Calculated properties

Rb_Fr (q = 0) in francium rubidium antimonide (FrRbSb₃) (Fmmm, orthorhombic) (vs. pure elements, 30 atoms/cell) was studied in SCAN+rVV10 (remark: doubtful: it includes the strain energy of another functional's geometry), where its E_f equals 0.11 eV.

A (112̄0) slab of ZnSnSbBi (≈9-Å-thick layer, indices in the ordered crystal's lattice basis) was studied in r2SCAN meta-GGA, where its E_vac − EF equals 4.41 eV.